[PBEsol, for the best-conducting or the mean polarisation] LiCd3 (I4/mmm, tetragonal), wavelength: 300, thickness: 10: energy of the lowest plasmon for the best-conducting or the mean polarisation = 8.12 eV
[r2SCAN+rVV10, for the best-conducting or the mean polarisation] Ca2NiIrN2 (P42/mnm, tetragonal): energy of the lowest plasmon for the best-conducting or the mean polarisation = 12.41 eV
[r2SCAN, for the best-conducting or the mean polarisation] CaMgAu (Pnma): energy of the lowest plasmon for the best-conducting or the mean polarisation = 4.24 eV
[r2SCAN+rVV10, for the best-conducting or the mean polarisation] BaCu2As2 (I4/mmm, tetragonal): energy of the lowest plasmon for the best-conducting or the mean polarisation = 1.61 eV
[PBEsol, for the best-conducting or the mean polarisation] ZrW2B4 (Immm, orthorhombic), wavelength: 633, thickness: 10 (remark: above a zero of ε1 at 2.92 eV that is too damped to count): energy of the lowest plasmon for the best-conducting or the mean polarisation = 23.19 eV
[PBEsol, for the best-conducting or the mean polarisation] Th2CdTe (Fm-3m, cubic), wavelength: 633, thickness: 10: energy of the lowest plasmon for the best-conducting or the mean polarisation = 13.94 eV
[r2SCAN, for the best-conducting or the mean polarisation] ThCl2 (P-3m1, trigonal): energy of the lowest plasmon for the best-conducting or the mean polarisation = 2.53 eV
[r2SCAN, for the best-conducting or the mean polarisation] SrHgSn (P63mc) (remark: above a zero of ε1 at 0.34 eV that is too damped to count): energy of the lowest plasmon for the best-conducting or the mean polarisation = 10.51 eV